Computed values

- orthorhombic chromium monoboride: r2SCAN main component V_zz of the EFG tensor at Cr 1.20 ×10²¹ V/m², (V_xx − V_yy)/V_zz at the Cr site 0.92, size of the Cr NMR quadrupolar coupling C_Q 4.34 MHz, highest Cr NQR frequency 2.46 MHz, main component V_zz of the EFG tensor at B 0.03 ×10²¹ V/m²
- NiSiAsP2 (Cm): r2SCAN modulus of rigidity 62.8 GPa, modulus of elasticity 159 GPa, lateral contraction ratio ν 0.27, ρ 4.55 g/cm^3, bulk modulus −V(∂P/∂V) 113 GPa, universal elastic anisotropy (A_U) 0.58